DFT results

Ge3Si [R3m, No. 160], (11-20) surface, H-passivated thin film, t = 4.0 Å | LDA | ionization energy: 5.06 eV
Li3As [P6/mmm, No. 191], (11-20) surface, film thickness 4.5 Å | PBE | ionization energy: 3.38 eV
Tl2O, substitutional nitrogen on the oxygen site (NO) in a sheet, 6.25% N doping | PBEsol | ionization energy: 4.67 eV
PbSiCTe [R3m, No. 160], two-dimensional (2D) nanosheet, 1L nanosheet | rVV10 (remark: doubtful) | ionization energy: 4.48 eV
GeSb2Se2Te2 [R3m], sheet, 2 layers | HSE06 (remark: doubtful: the step to a band edge, which was taken from another method's bands, may not hold here) | ionization energy: 4.78 eV
CdHgS2 [Pca2_1, No. 29], (100) surface, film thickness 7.2 Å | PBEsol | ionization energy: 5.78 eV
vacancy-ordered double perovskite Rb2PdCl6 [Fm-3m], (111) surface, 11.4 Å film | PBEsol | ionization energy: 6.68 eV
InAlP2 [P3m1, No. 156], (11-20) surface, film thickness 6.0 Å | HSE06@PBE | ionization energy: 6.02 eV